Simulation summary

Gd1 Sn6 V6 (space group #191)
functional: r2SCAN
mean on site force constant (Gd): 117 N/m
mean on site force constant (V): 137 N/m
mean on site force constant (Sn): 130 N/m

As2 Au3 Na2 Rb1 (space group #166)
functional: r2SCAN+rVV10
mean on site force constant (Rb): 34 N/m
mean on site force constant (Na): 20 N/m
mean on site force constant (Au): 104 N/m
mean on site force constant (As): 118 N/m

Cs2 I5 Li3 (space group #12)
functional: r2SCAN+rVV10
mean on site force constant (Cs): 26 N/m
mean on site force constant (Li): 26 N/m
mean on site force constant (I): 34 N/m

La1 Li3 Te3 (space group #148)
functional: r2SCAN+rVV10
mean on site force constant (Li): 33 N/m
mean on site force constant (La): 100 N/m
mean on site force constant (Te): 72 N/m

monoclinic gallium(III) selenide
functional: r2SCAN
mean on site force constant (Ga): 153 N/m
mean on site force constant (Se): 130 N/m

CrPSe4 (space group C2/m)
functional: r2SCAN+rVV10
mean on site force constant (Cr): 172 N/m
mean on site force constant (P): 269 N/m
mean on site force constant (Se): 132 N/m

Al7 Ga1 O12 (space group #148)
functional: r2SCAN
mean on site force constant (Ga): 335 N/m
mean on site force constant (Al): 337 N/m
mean on site force constant (O): 296 N/m

Ca1 F5 Ga1 (space group #15)
functional: r2SCAN
mean on site force constant (Ca): 147 N/m
mean on site force constant (Ga): 383 N/m
mean on site force constant (F): 129 N/m